crystal & system & functional & remark & thermochemical reaction threshold ΔE(0 K) [eV] \\
\hline
the gas-phase dissociative electron attachment e⁻ + Ir(MeCp)(C4H6) → Ir(C4H6) + MeCp⁻ & ligand: butadiene & PBE0-D3(BJ)//ωB97X-D3(BJ) & not checked against measurements & 3.88 \\